Task: estimate the HSE12 result for trigonal CsK2ScP2O8 in P-3m1, trigonal (remark: without LO-TO splitting).
Answer: top optical phonon 1186 cm⁻¹

Task: estimate the DFT-r2SCAN result for hexagonal MgCuGa in P-62m, hexagonal (lattice fixed to that of MgCuAl).
Answer: resistivity at 300 K 12.2 μΩ cm

Q: What does DFT-PBEsol give for tetragonal RbCs2OCl in P4/mbm, tetragonal?
A: The mean electron mass is 0.37 electron masses.

Task: estimate the DFT-r2SCAN result for Au2Ni3AgIn2 in C222.
Answer: energy of formation 0.00 eV per atom

Q: What does DFT-r2SCAN give for trigonal YSbO2S in P3m1, trigonal?
A: The hole mass (harmonic mean over directions) is 0.554 m_e.

Task: estimate the SOGGA result for Hg3ZnSeTe3 in Cm.
Answer: theoretical band gap 0.00 eV

Task: estimate the DFT (LDA) result for tetragonal ordered Mg0.5Hg0.5S in I4_1/amd, tetragonal.
Answer: energy of formation -0.98 eV per atom

Task: estimate the DFT-HSE06 result for hexagonal Ti3Ni3GeSi2 in P-62m, hexagonal (remark: doubtful: it includes the strain energy of another functional's geometry).
Answer: energy of formation -0.79 eV per atom

Task: estimate the vdW-DF2 result for trigonal Ti2N2Se in P-3m1, trigonal.
Answer: energy of formation -1.54 eV per atom

Q: What does PET-MAD-S 1.6 (machine-learned potential) give for monoclinic Re3Al2Si4 in C2, monoclinic (remark: without LO-TO splitting)?
A: The top optical phonon is 444 cm⁻¹.

Q: What does LAK give for VRu2Si in Fm-3m (at 7.5 GPa) (remark: not the ground state)?
A: The density of states within about 0.2 eV of the Fermi level is 0.529 states/eV per atom, the mean Fermi velocity is 2.200 10⁵ m/s, the spin polarisation near the Fermi level is 99.64 % and the largest spin moment on one atom is 1.046 μB.

Q: What does DFT-r2SCAN give for trigonal KAu3S2 in P-3m1, trigonal?
A: The volume is 27.1 Å³ per atom.

Task: estimate the r²SCAN+rVV10 result for monoclinic Sc2CrMn2Fe in C2/m, monoclinic (remark: doubtful: it includes the strain energy of another functional's geometry).
Answer: energy of formation 0.18 eV per atom

Q: What does DFT-HSE06 give for hexagonal CuIn in P6_3/mmc, hexagonal (+3% strain applied along the [1-100] axis) (remark: doubtful: the k-mesh, or the interpolation on it, may be too coarse; without LO-TO splitting)?
A: The top optical phonon is 212 cm⁻¹.

Task: estimate the r²SCAN+SOC result for tetragonal ordered PbSn0.5Si0.5As2 in I-4, tetragonal (lattice fixed to that of Cd2SnSiAs4).
Answer: density of states within about 0.2 eV of the Fermi level 0.262 states/eV per atom

Q: What does DFT-PBEsol give for CdHgZn3S5 in R3m?
A: The lowest optical phonon at the zone centre (negative if imaginary) is 25.62 cm⁻¹.

Task: estimate the HISS result for tetragonal HgCu4 in I4/m, tetragonal (remark: without LO-TO splitting).
Answer: top optical phonon 185 cm⁻¹

Q: What does DFT (LDA) give for tetragonal ScHfSn in P4/nmm, tetragonal?
A: The theoretical band gap is 0.00 eV.

Task: estimate the DFT-PBEsol result for cubic LiCu3TiTe4 in P-43m, cubic.
Answer: energy of formation -0.40 eV per atom

Task: estimate the DFT (LDA) result for tetragonal B7N5P2 in I-4m2, tetragonal.
Answer: theoretical band gap 0.70 eV

Task: estimate the r²SCAN+SOC result for rhombohedral ordered InAs0.75Sb0.25 in R3m, rhombohedral (biaxially strained by -1.5% in the (0001) plane).
Answer: volume 29.5 Å³ per atom

Task: estimate the RS-DDH result for CaSr3S4 in P4/mmm.
Answer: theoretical band gap 3.86 eV

Task: estimate the DFT-r2SCAN result for HgZn2SSe2 in P3m1.
Answer: lattice constant a 4.035 Å, lattice constant c 10.08 Å, density 6.091 g/cm³ and mean distance to the nearest neighbour 2.434 Å

Task: estimate the DFT-r2SCAN result for BaMg2Zn2 in I4/mmm.
Answer: theoretical band gap 0.00 eV